Calculated properties

Calculations on tetragonal In2AuSe4 [I-4, No. 82] with r²SCAN+rVV10 yield a states at the Fermi level of 0.77 per eV per atom. With DFT-r2SCAN, we obtain for Y2Au3In [Fmmm] a reflectance (450 nm) of 42 %, a reflectance (550 nm) of 49 %, a reflectance (633 nm) of 49 % and a reflectance (650 nm) of 49 %.